First-principles data

Formula & Space group & Theory & Result & experiment \\
\hline
C$_{4}$H$_{10}$CaN$_{2}$O$_{5}$ & P-1 & HSE & theoretical lowest direct bandgap 6.38 eV; theoretical band-gap energy (incl. SOC) 6.30 eV & - \\
CuTiF$_{6}$ & I4/mmm & r²SCAN & theoretical lowest direct bandgap 0.84 eV & - \\
Cs$_{2}$Bi$_{2}$PuS$_{6}$ & C2/m & HSE & theoretical lowest direct bandgap 1.55 eV & - \\
H & P6$_{3}$/mmc & HSE & theoretical lowest direct bandgap 10.36 eV; theoretical band-gap energy (incl. SOC) 10.21 eV & H2 (solid, P63/mmc): band gap 15.0 eV (solid molecular hydrogen), optical gap 10.9 eV (electronic excitation threshold at zero pressure) \\
Ce2At3Br3 & P-6 & HSE & theoretical lowest direct bandgap 3.24 eV & - \\
Rb2AgSb & Cmcm & HSE & theoretical lowest direct bandgap 1.85 eV; theoretical band-gap energy (incl. SOC) 1.77 eV; theoretical direct gap E$_{g}$,dir with spin-orbit coupling included 1.82 eV & - \\
BiICl$_{4}$ & C2/c & HSE & theoretical lowest direct bandgap 3.27 eV; theoretical band-gap energy (incl. SOC) 2.42 eV; theoretical direct gap E$_{g}$,dir with spin-orbit coupling included 2.51 eV & - \\
CoSeO4·5H2O & P-1 & HSE & theoretical lowest direct bandgap 4.52 eV & - \\